{"formula": "As1 Bi1 Ca1 Mn1", "sg": "I4/mmm", "xc": "GGA-PBE", "formation energy [eV per atom]": -0.5}
{"formula": "Pb2SeTe", "sg": "P3m1", "xc": "GGA-PBE", "formation energy [eV per atom]": -0.4}
{"formula": "Hg5 S3 Se2", "sg": "R3m", "xc": "LDA", "formation energy [eV per atom]": -0.3}
{"formula": "Ca2InTaO6", "sg": "I4/m", "xc": "LAK", "remark": "doubtful: it includes the strain energy of another functional's geometry", "formation energy [eV per atom]": -3.0}
{"formula": "Mn2 S2 Tl1", "sg": "I4/mmm", "xc": "PET-OMat-S (machine-learned potential)", "remark": "doubtful: it relaxed to a cell whose proportions differ from the given one's by over 8%", "formation energy [eV per atom]": -0.4}
{"formula": "Si1 Sn1", "sg": "F-43m", "xc": "revTPSS", "remark": "doubtful: it includes the strain energy of another functional's geometry", "formation energy [eV per atom]": 0.2}
{"formula": "Hf1 N4 V1 Zr2", "sg": "Pmm2", "case": "FM ordering", "xc": "GGA-PBEsol", "remark": "doubtful: it includes the strain energy of another functional's geometry", "formation energy [eV per atom]": -1.7}
{"formula": "Hf1 O6 Pb1 Sr2", "sg": "P4/m", "xc": "GGA-PBE", "formation energy [eV per atom]": -2.5}
{"formula": "Ge3 Pb2 Si3", "sg": "Cm", "xc": "GGA-PBEsol", "formation energy [eV per atom]": 0.2}
{"formula": "HfW2TiO8", "sg": "Cmm2", "xc": "revPBE", "formation energy [eV per atom]": -2.4}
{"formula": "Mo1 Se4 Sn1", "sg": "P3m1", "xc": "PET-OMAD-S (machine-learned potential)", "remark": "doubtful: it includes the strain energy of another functional's geometry", "formation energy [eV per atom]": -0.3}
{"formula": "Al1 As2 I2 Nb1", "sg": "P2/m", "xc": "PBE+D3(BJ)", "formation energy [eV per atom]": -0.2}
{"formula": "C3 Nb2 Ta1", "sg": "Immm", "xc": "GGA-PBE", "formation energy [eV per atom]": -0.6}
{"formula": "Zr3Ag3Cd2", "sg": "Pmm2", "xc": "GGA-PBEsol", "formation energy [eV per atom]": 0.0}
{"formula": "Ge1 Ni1 Pt1 Si1", "sg": "Pmn21", "xc": "GGA-PBE", "remark": "doubtful: it includes the strain energy of another functional's geometry", "formation energy [eV per atom]": -0.5}
{"formula": "Br3 Mg2 Pb1 Sb1", "sg": "P4/mmm", "xc": "GGA-PBE", "formation energy [eV per atom]": -0.9}
{"formula": "Ba2 Cu1 Se6 Te1", "sg": "I4/m", "xc": "PET-OMat-S (machine-learned potential)", "formation energy [eV per atom]": -0.8}
{"formula": "Ge1 Si1 Ta1 Zr1", "sg": "Pmm2", "xc": "PET-OMat-S (machine-learned potential)", "formation energy [eV per atom]": -0.3}
{"formula": "Au4 Ge1 Hg1 La2", "sg": "R-3m", "xc": "PBEsol+D3(BJ)", "remark": "doubtful: it includes the strain energy of another functional's geometry", "formation energy [eV per atom]": -0.6}
{"formula": "S3 Se1 Sn1 W1", "sg": "P3m1", "xc": "MACE-MPA-0 (machine-learned potential)", "remark": "doubtful: it includes the strain energy of another functional's geometry", "formation energy [eV per atom]": -0.3}
{"formula": "Eu1 O6 Sr1 Ti2", "sg": "I-42m", "xc": "MACE-MPA-0 (machine-learned potential)", "formation energy [eV per atom]": -3.3}
{"formula": "Mo1 W1", "sg": "Ama2", "xc": "PET-OMat-S (machine-learned potential)", "formation energy [eV per atom]": 0.1}
{"formula": "Ag1 Cr3 Na1 O7", "sg": "Fmmm", "xc": "PBE+U", "formation energy [eV per atom]": -1.8}
{"formula": "SnSiSe4", "sg": "I-4", "xc": "GGA-PBE", "formation energy [eV per atom]": -0.4}